| Compound | Symmetry | System | Method | Remark | Axial ⁹¹Zr hyperfine coupling b (A∥ = a + 2b) [MHz] |
|---|---|---|---|---|---|
| monoclinic ZrO2 | P21/c, monoclinic | substitutional gold on the zirconium site (Au_Zr), charge 0, spin 1/2, about C1 symmetry, nucleus: Zr with 7 O at 2.06 to 2.25 Å, 4.77 Å from the atom with the most spin | DD-PBE0 on HSE06 geometries | this charge is never the stable one; the isotropic part lacks core polarization | -0.53 |